Simulation summary

When KCoTiSe$_{3}$ in P2$_{1}$/m is calculated with r2SCAN meta-GGA, the m*$_{h}$ (∥ [101]) is 1.3 m_0 and the hole effective mass along [010] is 1.7 m_0.
When HfS$_{2}$ (hafnium disulfide) in P6$_{3}$/mmc is calculated with r2SCAN+rVV10, the valence-band hole effective mass within the ab plane is 1.2 m_0 and the hole effective mass along [001] is 0.39 m_0.
When Ca$_{2}$SeCl$_{2}$ in R-3m is calculated with r2SCAN+rVV10, the valence-band hole effective mass within the ab plane is 1.0 m_0.
We ran r2SCAN+U on BaDyCo$_{4}$O$_{7}$ in Cmc2$_{1}$ and found that its effective mass of holes in the a direction is 2.1 m_0 and its hole effective mass along [001] is 4.9 m_0.
We ran r2SCAN meta-GGA on TlFe2S2 in Cmcm and found that its hole effective mass along [001] is 0.55 m_0 and its effective mass of holes in the a direction is 13 m_0.
When NH$_{4}$HS$_{2}$O$_{7}$ in P2$_{1}$/c is calculated with r2SCAN+rVV10, the hole effective mass along [010] is 18 m_0, the m$_{h}$* (8° from c*) is 26 m_0 and the hole effective mass at 8 degrees from the crystallographic a direction is 31 m_0.
We ran r2SCAN meta-GGA on Ba$_{3}$PbF$_{8}$ in I4/mmm and found that its valence-band hole effective mass within the ab plane is 3.1 m_0.
When Li$_{2}$LaNpTe$_{4}$ in P2/m is calculated with r2SCAN+rVV10, the effective hole mass 6° away from the [101] direction is 0.61 m_0, the effective hole mass 8° away from the [10−1] direction is 2.9 m_0 and the hole effective mass along [010] is 3.3 m_0.
When ZnAl2Se3S in P1 is calculated with r2SCAN meta-GGA, the effective hole mass 2° away from the [110] direction is 0.63 m_0, the m$_{h}$* (16° from c*) is 1.5 m_0 and the effective hole mass 17° away from the [1−10] direction is 6.0 m_0.
We ran r2SCAN+rVV10 on HS2IO8 in P21/c and found that its hole effective mass along [010] is 2.0 m_0 and its hole effective mass along [001] is 10 m_0.
We ran r2SCAN meta-GGA on CsPO$_{2}$F$_{2}$ (cesium difluorophosphate) in Pnma and found that its hole effective mass along [010] is 19 m_0, its hole effective mass along [001] is 36 m_0 and its effective mass of holes in the a direction is 47 m_0.
We ran r2SCAN+U+rVV10 on AgMnCl4 in C2/c and found that its hole effective mass at 6° from the a* axis is 1.3 m_0, its effective mass of holes at 6° to the c-axis is 4.2 m_0 and its hole effective mass along [010] is 5.6 m_0.